## amorphous InGaZnO4 of low density (4.75 g/cm³), Zn atom (bonded to 3 O at 1.88 Å), defect-free, quenched sample 1
DFT (r2SCAN) results
remark: such values missed their lab check; a learned potential made the glass
⁶⁷Zn quadrupolar coupling constant C_Q: 54.1 MHz
EFG asymmetry parameter η: 0.08

## cleavage of the Si–Cl bond by water, assisted by HF, in the Si(SiH3)3–Cl cluster model of halogen-etched silicon in aqueous solution, plus 3 explicit H2O, etchant conc. 1 M, proceeding associatively
PBE0-D3(BJ)/SMD//B3LYP-D4 results
remark: this method missed its lab check; the change with temperature is unreliable; the vibrations don't confirm a saddle
log10 of the per-bond transition state theory rate in s⁻¹ at 80 °C in 1 M etchant: 5.3

## Co(SiCl3)⁺ (isomerized) + CO + 2e⁻ channel in electron-impact ionization of gas-phase Co(SiCl3)(CO)
PBE0-D3(BJ)//ωB97X-D3(BJ) results
remark: not checked against measurements; a ground state's spin is unsure
thermochemical threshold at 0 K: 9.37 eV

## aqueous [Ta(O2)(OH)5]²⁻, distorted pentagonal bipyramidal, singlet, ligand bound by 2 O; ligand, in any protonation state: peroxide
B3LYP-D4/C-PCM with no outer waters results
max. harmonic vib. freq.: 3832 cm^-1

## N-for-O substitution in amorphous Ga-Zn oxide with 2 Ga to every 1 Zn, in place of an O atom that had three Ga nearest neighbors at 1.87, 1.90 and 1.94 Å
HSE06 (relaxed in HSE06) results
remark: a learned potential made the glass; not checked against measurements, and a related check on crystals missed; one site in one model
O vacancy filling energy relative to ½N2 (q = 0 empty, q = -1 filled, EF at the CBM, negative if exothermic): -1.45 eV
O vacancy filling energy relative to ½N2 (q = +2 empty, q = -1 filled, EF at the CBM, negative if exothermic): -2.81 eV

## monoclinic zirconia, nitrogen substitutional on oxygen, ground-state structure at each charge state q
DFT (r2SCAN) results
remark: not checked against measurements
relaxation volume at charge -1, Fermi level at the top of the valence band: 3.4 Å³
relaxation volume ΔV_rel of the -1 charge state, Fermi energy at the conduction band edge: 3.3 Å³
formation energy shift per percent of tensile biaxial (001) strain, q = -1, at EF = EV: -60 meV/%
formation energy strain slope, uniaxial tension ∥ [100], q = -1, EF − E_VBM = 0: -57 meV/%

## a proton bound to O at the 180° domain wall on (010) in polar orthorhombic (Pca21) HfO2, with the tetragonal pattern reversed and the polar layers in register, which is locally Pbca, charge +1, defect at (0.25, 0.25, 0.25) of the non-polar parent's cell, 4-fold O site, one defect per 53 Å² of wall, wall moving with oxygen staying in its cation tetrahedron
PBEsol on r2SCAN+rVV10 geometries results
remark: not checked against measurements
pristine-wall migration barrier for the same area of wall: 1.937 eV

## CH3CCH on the Si-terminated (110) surface of Mo3Si
r2SCAN+rVV10//rev-vdW-DF2 results
remark: the same calculation in rev-vdW-DF2 missed its lab check
adsorption energy E_ads (negative = bound): -2.30 eV
formation energy (reference species: CH4(g), H2(g)): 3.01 eV

## Cu adatom on a free-standing 1H-WSe2 monolayer with a V_Se2 column vacancy (top and bottom Se of the same column missing), adsorption minimum, periodically repeated 79-atom sheet
r2SCAN+rVV10 results
ε_HOMO relative to E_vac on the atom's side: -4.50 eV
lowest unoccupied level relative to vacuum on the atom side: -4.09 eV

## Ga2O3 in the amorphous state, Ga atom (bonded to 5 O; to 4 O without the defect; 2.37 Å from the defect) at interstitial H (charge -1; as a hydroxyl; nearest metals Ga at 2.4 Å, Ga at 2.4 Å, Ga at 2.5 Å, Ga at 2.8 Å and Ga at 3.2 Å)
DFT (r2SCAN) results
remark: such values missed their lab check; a learned potential made the glass; metals trap two of the electrons, and in HSE06 such forms are almost never as stable as charge +1; includes a lasting rearrangement of the glass
⁷¹Ga QCC (C_Q): 19.5 MHz
EFG asymmetry parameter η: 0.12

## α-quartz silica (P3_221), palladium interstitial defect, at the lowest point of the migration energy curve
DFT-PBEsol results
remark: a rival form or path lies close; not checked against measurements
Ω_rel at q = 0: 14.0 Å³

## amorphous In-Ga mixed oxide with a molar In-to-Ga ratio of 1:1, O atom (bonded to 1 In and 2 Ga at 1.85 to 2.11 Å), sample 2, generated by quenching, no defect introduced
r2SCAN with semicore states results
remark: such values missed their lab check; a learned potential made the glass
oxygen-17 quadrupolar coupling C_Q: 4.87 MHz

## gas-phase dissociative ionization e⁻ + HfEt(NMe2) → Hf(NMe2)⁺ + C2H5 + 2 e⁻
PBE0-D3(BJ)//ωB97X-D3(BJ) results
remark: not checked against measurements; the spin-orbit correction may lower a closed shell slightly too much
thermochemical threshold at 0 K: 8.62 eV

## reaction Ru(cod)(CO)3* → Ru(cod)(CO)2* + CO* on Ru(0001), cod: 1,5-cyclooctadiene
rev-vdW-DF2 results
remark: this method puts whole depositions too far uphill; a ligand is bound by another atom than usual
reaction energy for separately adsorbed reactants and products: -0.42 eV

## bare Si(100) in the p(2×2) buckled-dimer reconstruction, Cl atom (bonded to Si of the surface) of reacted SiCl2 (split into ClSi (on Si) and Cl (on Si)), 0.85 nm⁻² coverage
HSE06 ΔSCF on r2SCAN+rVV10 geometries results
remark: its lab check passed, but had no case like this; other products may be lower
binding energy Eb of the chlorine 2p3/2 level with respect to the vacuum level of the surface without adsorbates (calibrated to one measured line): 203.98 eV

## C2F5 + F channel of gas-phase C2F6 dissociation, parent molecule: hexafluoroethane
ωB97M-V//ωB97X-D3(BJ) results
remark: not checked against measurements
bond cleavage energy at 0 K: 5.38 eV

## Al2O3 in the amorphous state, one Ar atom, at the migration bottleneck of one glass model, centred 2.03 Å from the nearest atom before gas insertion, tightest contact 2.37 Å from guest Ar to host Al
r2SCAN+rVV10 results
remark: a learned potential made the glass; bonds of the glass change; the gas only turns or shifts at the saddle
distance covered in the barrier-crossing hop: 0.5 Å
Δr_max of the glass atoms (initial to final state of the jump): 0.9 Å
energy barrier for that single jump from its higher-energy side at coarser settings: 0.00 eV
hopping barrier for that one jump from its deeper minimum, using coarser settings: 0.64 eV

## surface reaction AlH(CH3)2Cl* + TiCl3* → Al(CH3)2Cl* + TiHCl3* on the Al-terminated γ-TiAl(110) surface
optB88-vdW//rev-vdW-DF2 results
remark: this method puts whole depositions too far uphill; a bond is so stretched that an adsorbate may be little more than its pieces
reaction energy for separately adsorbed reactants and products: -0.52 eV

## gas-phase dissociative electron attachment e⁻ + Se(iPr)Cl → Se(iPr) + Cl⁻
r2SCAN-D4//ωB97X-D3(BJ) results
remark: not checked against measurements
thermochemical threshold at 0 K: -0.84 eV

## homogeneous gas reaction in which MoF6 and SiH(CH3)3 swap ligands to yield MoHF5 and SiF(CH3)3
transition-state theory with Eckart tunneling on ωB97M-V//ωB97X-D3(BJ) results
remark: not checked against measurements; part of the path wasn't followed, so the barrier may be higher
common logarithm of the limiting high-pressure reaction probability per collision at 100 °C: -13.2
common logarithm of the limiting high-pressure reaction probability per collision at 200 °C: -11.5
common logarithm of the limiting high-pressure reaction probability per collision at 300 °C: -10.4
common logarithm of the limiting high-pressure reaction probability per collision at 400 °C: -9.6

## zirconium (P6_3/mmc), substitutional Y solute on the Zr site at the (0001) deformation fault (I2)
DFT (r2SCAN) results
nearest-neighbour distance of Y at the site closest to the fault plane: 3.247 Å
nearest-neighbor distance of Y far from the fault: 3.246 Å
relaxation volume far from the fault: 6.5 Å³

## amorphous HfO2 with 6.7 OH/nm², reaction Hf(NMe2)4 → HfC8H24N4(H)* (in which the surface's O-H bond parts, with what it took from the surface in brackets; Hf(NMe2)4 = tetrakis(dimethylamido)hafnium) at a full inhibitor layer of aniline (bound by aniline + OH* → C6H6N* + H2O; 4.2 per nm²), supercell area 1.19 nm², p_gas = 10 Pa
transition-state theory on ωB97M-V//r2SCAN+rVV10 results
remark: not checked against measurements; one patch of a glass that a learned potential made; with estimated vibrations
Arrhenius activation energy of the surface reaction starting from the adsorbed state at 250 °C: 1.30 eV
log10 of the first-order rate constant for reaction of the adsorbed species, in s⁻¹, at 250 °C: -3.5
base-10 logarithm of the per-site forward rate in s⁻¹ at 250 °C, assuming no reverse reaction: -11.7

## 4H-silicon carbide (P6_3mc), nitrogen interstitial defect adjacent to a nitrogen interstitial defect, 4H polytype, charge -1, spin 1/2, about C1 symmetry, nucleus: N with 1 C at 1.40 Å and 2 Si at 1.68 to 1.76 Å, part of the defect, 2.17 Å from the atom with the most spin
DD-PBE0 on HSE06 geometries results
remark: this charge is never the stable one
a_iso(¹⁴N): 1.92 MHz
nitrogen-14 anisotropic hyperfine parameter (A∥ − a)/2: 3.96 MHz
¹⁴N nuclear quadrupole coupling constant: 2.28 MHz
integrated spin magnetization in the atom's Voronoi volume: 0.074 electrons

## Al(CH3)3 on F/Mo(110) at an F precoverage of 10.7 atoms/nm², A = 1.12 nm²
RPBE//rev-vdW-DF2 results
remark: the same calculation in rev-vdW-DF2 missed its lab check on clean surfaces; the layer rearranges into a higher form than its reference, and a lower one may exist; an adsorbed state may be short-lived; the layer has a lower arrangement that the search missed
change in adsorption energy relative to the clean surface (positive = weaker binding): 0.40 eV